bare W(110), reaction WF6 → WF5* + F* at a full inhibitor layer of acetic acid (bound by AcOH → C2H3O2* + ½ H2; 7.4 per nm²), 1.48 nm² cell, gas at 10 Pa
functional: transition-state theory on r2SCAN+rVV10
remark: not checked against measurements; from a constrained structure, not a true saddle; the adsorbed precursor is ionized, so this holds only at about one per cell; the inhibitors move aside, over an unknown barrier; the top may be a constrained point on the way into the layer; with estimated vibrations
Arrhenius activation energy of the surface reaction starting from the adsorbed state at 400 °C: 2.77 eV
base-10 logarithm of the Arrhenius A factor for reaction from the adsorbed precursor state in s⁻¹ at 400 °C: 11.4
log10 of the rate constant from the adsorbed state in s⁻¹ at 400 °C: -9.4
base-10 logarithm of the per-site forward rate in s⁻¹ at 400 °C, assuming no reverse reaction: -14.5

Ru (0001), bare, reaction [C4H9S]* + TiI4 → I* + [C4H9S]TiI3 at a full inhibitor layer of butanethiol (bound by BuSH → C4H9S* + ½ H2; 5.7 per nm²), less one molecule per cell,, 1.57 nm² cell, gas at 10 Pa
functional: transition-state theory on r2SCAN+rVV10
remark: not checked against measurements; from a constrained structure, not a true saddle; the adsorbed precursor is ionized, so this holds only at about one per cell; the products lie above the transition state; the separated products may be too high; the top may be a constrained point on the way into the layer; with estimated vibrations
log₁₀ of the net reaction rate per surface site (s⁻¹) at 250 °C, side reactions ignored: 1.1
log₁₀ of the net reaction rate per surface site (s⁻¹) at 400 °C, side reactions ignored: 0.8
log₁₀ of the net reaction rate per surface site (s⁻¹) at 550 °C, side reactions ignored: 0.5

hydroxylated (-111) surface of monoclinic HfO2 with terminal and bridging OH coverages of 2.3 and 2.3 nm⁻², respectively, tetrakis(dimethylamido)hafnium adsorbed on a full inhibitor layer of (dimethylamino)trimethylsilane (bound by SiMe3(NMe2) + H* → SiC3H9* + C2H7N; 3.1 per nm²), less one molecule per cell,, 1.31 nm² cell
functional: optB88-vdW//r2SCAN+rVV10
remark: not checked against measurements; the reference layer relaxed to a lower form
non-dissociative adsorption energy (negative if bound): -0.95 eV

Cu (110), bare, MoO2Cl2 adsorbed on a full inhibitor layer of (dimethylamino)trimethylsilane (bound by SiMe3(NMe2) → SiC5H14N* + ½ H2; 1.9 per nm²), 1.08 nm² cell
functional: r2SCAN+rVV10
remark: not checked against measurements
non-dissociative adsorption energy (negative if bound): -1.80 eV

TiN(111), with a full layer of O in the places of the next N, and H on one O in three, reaction Ru(tmm)(CO)3 → Ru(tmm)(CO)2* + CO (Ru(tmm)(CO)3 = tricarbonyl(trimethylenemethane)ruthenium) at a full inhibitor layer of 3-hexyne (bound by hexyne + H* → C6H11*; 3.1 per nm²), less one molecule per cell,, 1.62 nm² cell
functional: rev-vdW-DF2//r2SCAN+rVV10
remark: not checked against measurements; a spectator ligand has slipped on or left its metal; from a constrained structure, not a true saddle; the true top may be higher
transition-state energy relative to the separated reactants: 2.73 eV
barrier height measured from the adsorbed state: 3.13 eV
transition-state destabilization by the inhibitor (positive if raised), inhibited minus uninhibited surface at their respective best sites: 1.53 eV

methylated a-SiO2 representing SiOCH, with surface densities of 2.8 nm⁻² for Si-CH3 and 1.4 nm⁻² for OH, reaction C2H3O2* + N2H4 → AcOH + NHNH2* at a full inhibitor layer of acetic acid (bound by AcOH + OH* → C2H3O2* + H2O; 0.7 per nm²), 1.45 nm² cell, gas at 10 Pa
functional: transition-state theory on r2SCAN+rVV10
remark: this method missed its lab check on layers' densities and losses; a higher saddle may lie on the way; one patch of a glass that a learned potential made; the slab may have a lower form
Arrhenius activation energy of the surface reaction starting from the adsorbed state at 250 °C: 0.68 eV
base-10 logarithm of the Arrhenius A factor for reaction from the adsorbed precursor state in s⁻¹ at 250 °C: 12.6
log10 of the rate constant from the adsorbed state in s⁻¹ at 250 °C: 6.1
log10 of the rate constant of the reverse reaction in s⁻¹ at 250 °C: 9.8
log10 of the reaction probability at 250 °C: -6.9

O-Co(C5H5)*-modified a-Al2O3 (7.2 OH per square nanometre), the chemisorbed product of O-H* + CoCp2 → O-Co(C5H5)* + CpH, reaction Co(C5H5)* + H2 → CoH(C5H5)* + H* (with that H on an atom that held the fragment), 1.11 nm² cell
functional: rev-vdW-DF2//r2SCAN+rVV10
remark: not checked against measurements; includes a rearrangement of the surface; one patch of a glass that a learned potential made; the precursor's own reaction is doubtful; the reference surface isn't in its lowest form; the slab has a lower form
barrier height measured from the adsorbed state: 0.37 eV

OH-covered wurtzite CoO(0001) (5.7 bridging OH/nm²) as a model for the native oxide on Co, reaction MoCl5 → MoCl4* + Cl* at a full inhibitor layer of 3-hexyne (bound by hexyne + H* → C6H11*; 2.8 per nm²), less one molecule per cell,, 1.40 nm² cell
functional: r2SCAN+rVV10
remark: not checked against measurements; a surface atom is drawn up, over an unknown barrier
reaction energy with the products still adsorbed, referenced to the separated reactants: -3.23 eV